Simulation summary

compound	space group	system	functional	remark	result
Ta2Co5NiAl4	I4/mmm	-	PBEsol	-	energy of formation -0.49 eV/atom
orthorhombic Si3C	No. 63	neutral interstitial O atom, 32-atom cell	HSE06	-	density of states within about 0.4 eV of the Fermi level 0.035 states/eV per atom
BaMg6Zn4	P-6m2	neutral Mg interstitial, 33-atom cell	HISS	-	density of states within about 0.4 eV of the Fermi level 0.308 states/eV per atom
barium vanadium trisulfide	-	(110)-oriented slab, about 11 Å thick, with O for the outermost S	PBEsol	-	work function 3.16 eV
tetragonal AgAl6	No. 139	(101)-oriented surface, 8.6 Å film	PBEsol	-	surface energy 1.12 J/m2
orthorhombic Ti6HfIn	No. 38	-	PBEsol	-	density of states within about 0.4 eV of the Fermi level 1.217 states/eV per atom; energy of mixing from Ti3In and Ti3Hf in the P63/mmc structure 47.00 meV/atom
tetragonal YRh2GaSi	No. 129	Hf-for-Y substitution, 1 in 8	r2SCAN	-	density of states within about 0.4 eV of the Fermi level 0.429 states/eV per atom
monoclinic YScInN3	No. 10	neutral Y vacancy, 24-atom cell	LDA	doubtful: the moment doesn't fit the electron count, so bands are partly filled on this k-mesh	net spin moment of the cell 1.195 μB; largest spin moment on one atom 0.316 μB